formula & symmetry & theory & result \\
\hline
orthorhombic BiIrS3 & No. 62 & r2SCAN+rVV10 & magnetic moment per atom 0.00 μ_B/atom \\
hexagonal W2Re10C7 & No. 187 & r²SCAN & magnetic moment per atom 0.00 μ_B/atom \\
tetragonal BaSr2Fe4Ru2Ge6 & No. 139 & r²SCAN & computed Eg 0.00 eV \\
Y2Mn2O3Se2 & I4/mmm & r²SCAN & bulk modulus B0 90 GPa \\